Computed values

We ran HSE06-D3(BJ)//r2SCAN+rVV10 with a ωB97M-V cluster correction on the reaction N-H* + InCl3 → N-InCl2* + HCl (first ligand exchange) on β-Si3N4(0001) functionalized with 6.0 NH2 and 6.0 NH per square nanometer (A_cell = 1.50 nm²) (remark: not checked against measurements) and found that its energy change on reactant adsorption (adsorbed minus separated) is -2.12 eV, its ΔE_rxn (separated reactants → separated products) is -0.29 eV, its ΔE_rxn from separated reactants to products still adsorbed on the surface is -1.20 eV and its energy cost of releasing the product molecule from the surface into the gas phase is 0.91 eV. We ran HSE06-D3(BJ)//r2SCAN+rVV10 on the reaction O-H* + SiHMe(OEt)2 → O-SiHMe(OEt)* + EtOH (first ligand exchange) on α-cristobalite SiO2(101) with 4.9 single silanols per nm² (1.63 nm² cell) (remark: not checked against measurements) and found that its energy change on reactant adsorption (adsorbed minus separated) is -1.10 eV, its ΔE_rxn (separated reactants → separated products) is -0.69 eV, its energy of reaction ΔE_r at the most favourable site studied (reactants and products both separated) is -0.77 eV, its ΔE_rxn from separated reactants to products still adsorbed on the surface is -1.12 eV and its energy cost of releasing the product molecule from the surface into the gas phase is 0.43 eV.